crystal; symmetry; case; theory; remark; result
trigonal GaTlSSe; P3m1, #156; -; LDA; -; lowest optical phonon at the zone centre (negative if imaginary) 46.68 cm⁻¹
hexagonal ReCoAs₂; P6₃/mmc, #194; -; HSE06; -; lowest optical phonon at the zone centre (negative if imaginary) 84.41 cm⁻¹
trigonal GaBiSO₆; P312, #149; -; PET-OMAD-S+D3(BJ) (machine-learned potential); -; lowest optical phonon at the zone centre (negative if imaginary) 96.35 cm⁻¹
Ga4BAs4Sb; R3m; -; MACE-MPA-0 (machine-learned potential); -; lowest optical phonon at the zone centre (negative if imaginary) 38.18 cm⁻¹
monoclinic La₄SeS₄; C2/m, #12; -; PET-MAD-S 1.6 (machine-learned potential); -; lowest optical phonon at the zone centre (negative if imaginary) 66.69 cm⁻¹
tetragonal CdMgLi₂As₂; P-4m2, #115; -; r²SCAN; -; lowest optical phonon at the zone centre (negative if imaginary) 88.65 cm⁻¹
CsHSb2MoO9; P21/c; -; PET-OMat-S (machine-learned potential); -; lowest optical phonon at the zone centre (negative if imaginary) 10.42 cm⁻¹
tetragonal Zr₄Mg₅; I4/mmm, #139; -; MACE-MPA-0 (machine-learned potential); -; lowest optical phonon at the zone centre (negative if imaginary) 84.92 cm⁻¹
triclinic GaSc₃Y₄O₁₂; P-1, #2; -; MACE-MPA-0 (machine-learned potential); -; lowest optical phonon at the zone centre (negative if imaginary) 91.86 cm⁻¹
tetragonal Pt₂PdTa₃; P4/mmm, #123; -; PBEsol; -; lowest optical phonon at the zone centre (negative if imaginary) 69.32 cm⁻¹
cubic Sc₄As₃N; Pm-3m, #221; -; PET-OMat-S (machine-learned potential); -; lowest optical phonon at the zone centre (negative if imaginary) -274.4 cm⁻¹
Ta2Co2AlP; I-42d; -; SevenNet-0 (machine-learned potential); -; lowest optical phonon at the zone centre (negative if imaginary) 41.34 cm⁻¹
La3Y2LuO9; P3m1; -; MACE-MPA-0+D3(BJ) (machine-learned potential); -; lowest optical phonon at the zone centre (negative if imaginary) 45.55 cm⁻¹
monoclinic In₅Ir₂; C2/c, #15; -; PBEsol; -; lowest optical phonon at the zone centre (negative if imaginary) 50.37 cm⁻¹
tetragonal PbFeCa₂O₆; I4/m, #87; -; PBEsol; not the ground state; lowest optical phonon at the zone centre (negative if imaginary) -154.5 cm⁻¹
rhombohedral W₃Se₄; R-3, #148; -; GFN1-xTB (tight binding); -; lowest optical phonon at the zone centre (negative if imaginary) 66.34 cm⁻¹
rhombohedral Na₂CsAs; R-3m, #166; -; PBEsol; -; lowest optical phonon at the zone centre (negative if imaginary) 29.04 cm⁻¹
orthorhombic VSi₂C₃; Cmc2₁, #36; -; PET-OMat-S (machine-learned potential); -; lowest optical phonon at the zone centre (negative if imaginary) 138.4 cm⁻¹
orthorhombic Si₂CSn; Pmm2, #25; -; PET-OMat-S (machine-learned potential); -; lowest optical phonon at the zone centre (negative if imaginary) -350.1 cm⁻¹
monoclinic Cd₂UO₅; C2/c, #15; under biaxial strain of +3% in the (001) plane, other dimensions fixed; r²SCAN; -; "lowest optical phonon at the zone centre (negative if imaginary) 42.59 cm⁻¹; mean electronic relative permittivity 4.479; long-wavelength refractive index (mean over directions) 2.116"
WFe2Pt; I-4m2; -; PBEsol; -; lowest optical phonon at the zone centre (negative if imaginary) 150.3 cm⁻¹
tetragonal GaFe₅V₄; P4/mmm, #123; -; PET-OMat-S (machine-learned potential); -; lowest optical phonon at the zone centre (negative if imaginary) 73.77 cm⁻¹
rhombohedral ZnCdTe₂; R3m, #160; -; bond-order (force field); -; lowest optical phonon at the zone centre (negative if imaginary) 62.15 cm⁻¹
SrMgPd2Zn; I-4m2; -; PBEsol; -; lowest optical phonon at the zone centre (negative if imaginary) 91.72 cm⁻¹
rhombohedral GaW₂C; R-3m, #166; -; HSE12s; -; lowest optical phonon at the zone centre (negative if imaginary) 62.56 cm⁻¹
orthorhombic CuVTi; Cmmm, #65; -; PET-OMat-S (machine-learned potential); -; lowest optical phonon at the zone centre (negative if imaginary) 120.2 cm⁻¹
L12 Pd₃Ti; Pm-3m, #221; +1.2% (111) biaxial strain; r²SCAN; -; lowest optical phonon at the zone centre (negative if imaginary) 125.5 cm⁻¹
Ti3NbMn4; Fmmm; -; SevenNet-0 (machine-learned potential); -; lowest optical phonon at the zone centre (negative if imaginary) 94.98 cm⁻¹
Ag2B2S2TeSe; C2; -; PBEsol; -; "lowest optical phonon at the zone centre (negative if imaginary) 48.92 cm⁻¹; mean electronic relative permittivity 10.21; long-wavelength refractive index (mean over directions) 3.195"
TlCoF6; R-3; -; PET-OMat-S (machine-learned potential); -; lowest optical phonon at the zone centre (negative if imaginary) 119.4 cm⁻¹
triclinic C₂H₇N₃O₂; P-1, #2; at 2 gigapascals; HSE06+D3(BJ); -; lowest optical phonon at the zone centre (negative if imaginary) 80.32 cm⁻¹
tetragonal Mo₅WTiTa; I4mm, #107; -; PET-OMat-S (machine-learned potential); -; lowest optical phonon at the zone centre (negative if imaginary) 118.2 cm⁻¹